Compound; Space group; System; Theory; Remark; Result
C2Hf3N2Ta; Cmmm, orthorhombic; -; DFT-r2SCAN; -; density of states within about 0.2 eV of the Fermi energy 0.267 states/eV per atom
IrPtScZn; F-43m, cubic; -; DFT-PBEsol; -; "density of states within about 0.2 eV of the Fermi energy 0.319 states/eV per atom; mean Fermi velocity ⟨vF⟩ 4.176 10⁵ m/s; c11 182.2 GPa; c12 191.1 GPa; c44 101.3 GPa; direction-averaged ωp 3.681 eV"
AgAu5Pt2; I4/mmm, tetragonal; [110] axis strained uniaxially by -2%; TM; -; "density of states within about 0.2 eV of the Fermi energy 0.410 states/eV per atom; strain energy 0.913 meV atom⁻¹; σ_uniaxial (tensile > 0) -0.933 GPa"
HfNb3; Fm-3m, cubic; -; DFT-HSE06; -; "density of states within about 0.2 eV of the Fermi energy 1.277 states/eV per atom; mean Fermi velocity ⟨vF⟩ 5.523 10⁵ m/s"
Co2P2Y; I4/mmm, tetragonal; biaxially strained by -2.4% in the (100) plane; LDA (VWN); -; "density of states within about 0.2 eV of the Fermi energy 0.587 states/eV per atom; spin polarization near the Fermi level -19.42 %; maximum local spin moment 0.561 μB"
IrRhW2; Cmmm, orthorhombic; -; SCAN; -; "density of states within about 0.2 eV of the Fermi energy 0.428 states/eV per atom; mean Fermi velocity ⟨vF⟩ 7.220 10⁵ m/s"
AuPd3; I4/mmm, tetragonal; P = 2 GPa; HISS; doubtful: it relaxed to a cell whose proportions differ from the given one's by over 8%; "density of states within about 0.2 eV of the Fermi energy 0.658 states/eV per atom; mean Fermi velocity ⟨vF⟩ 5.293 10⁵ m/s"
CaGa2PdPt; I-4m2, tetragonal; lattice parameters set to CaPdCuGa2 values; DFT (LDA); doubtful: it relaxed to a cell whose proportions differ from the given one's by over 8%; density of states within about 0.2 eV of the Fermi energy 0.447 states/eV per atom
ZrMoSe3Te; P3m1; +0.5% biaxial strain in the (0001) plane; r2SCAN+rVV10; -; "density of states within about 0.2 eV of the Fermi energy 0.320 states/eV per atom; strain energy 0.345 meV atom⁻¹; mean in-plane normal stress in the tension-positive convention 0.495 GPa"
La2CoCuC; P4/mmm; -; DFT-PBEsol; -; "density of states within about 0.2 eV of the Fermi energy 0.535 states/eV per atom; VRH shear modulus G 40.69 GPa; isotropic Young's modulus in the Voigt–Reuss–Hill (VRH) scheme 107.1 GPa; c11 181.1 GPa; c12 46.39 GPa; c13 33.64 GPa"
tantalum diselenide (TaSe2); R-3m, rhombohedral; biaxially strained by +2% in the (0001) plane; rVV10; -; "density of states within about 0.2 eV of the Fermi energy 0.642 states/eV per atom; mean Fermi velocity ⟨vF⟩ 4.267 10⁵ m/s; strain energy 7.666 meV atom⁻¹; mean in-plane normal stress in the tension-positive convention 2.517 GPa"
MgSc2O; R3m; -; DFT-PBEsol; -; "density of states within about 0.2 eV of the Fermi energy 0.726 states/eV per atom; mean Fermi velocity ⟨vF⟩ 2.686 10⁵ m/s; VRH shear modulus G 22.00 GPa; isotropic Young's modulus in the Voigt–Reuss–Hill (VRH) scheme 60.50 GPa; c11 151.0 GPa; c12 62.22 GPa"
C2Si2Ta3V; Pm, monoclinic; -; r2SCAN+D3(BJ); doubtful: the average over energy may be far from the value at the Fermi level itself, and can even change the other way; density of states within about 0.2 eV of the Fermi energy 0.466 states/eV per atom
CN2Nb2V; Cm, monoclinic; -; vdW-DF3-opt1; -; density of states within about 0.2 eV of the Fermi energy 0.507 states/eV per atom
IrRh7; Fm-3m; -; LDA (VWN); -; density of states within about 0.2 eV of the Fermi energy 1.313 states/eV per atom
Al3Cu; Pm-3n, cubic; -; DFT-r2SCAN; -; density of states within about 0.2 eV of the Fermi energy 0.382 states/eV per atom
Ca4AuGa; P4/mmm; on the lattice of Sr4AuGa; SG4; -; density of states within about 0.2 eV of the Fermi energy 0.752 states/eV per atom
MgSe2Ti3Zr3; P-62m, hexagonal; -; rev-vdW-DF2; -; density of states within about 0.2 eV of the Fermi energy 0.511 states/eV per atom
B6Hf2Ti; P6/mmm, hexagonal; lattice parameters set to ScHf2B6 values; DFT-PBEsol; -; density of states within about 0.2 eV of the Fermi energy 0.121 states/eV per atom
MoPt2-type Pt2W; -; biaxially strained by +2% in the (001) plane; DFT-HSE06; -; "density of states within about 0.2 eV of the Fermi energy 0.426 states/eV per atom; mean Fermi velocity ⟨vF⟩ 6.932 10⁵ m/s; strain energy 23.04 meV atom⁻¹; mean in-plane normal stress in the tension-positive convention 11.91 GPa"
CoMo3; Immm, orthorhombic; -; HISS; -; "density of states within about 0.2 eV of the Fermi energy 0.478 states/eV per atom; spin polarization near the Fermi level -0.58 %; maximum local spin moment 2.087 μB"
MoNb5; P4/mmm, tetragonal; -; LDA (VWN); -; density of states within about 0.2 eV of the Fermi energy 1.187 states/eV per atom
CN2Nb2W; Amm2, orthorhombic; shear strain of +4.5% between the [010] and [001] directions; optB88-vdW; -; "density of states within about 0.2 eV of the Fermi energy 0.171 states/eV per atom; strain energy 13.15 meV atom⁻¹; shear stress τ 8.763 GPa"
Mo2Si; P4/nmm, tetragonal; -; DFT (LDA); -; density of states within about 0.2 eV of the Fermi energy 0.745 states/eV per atom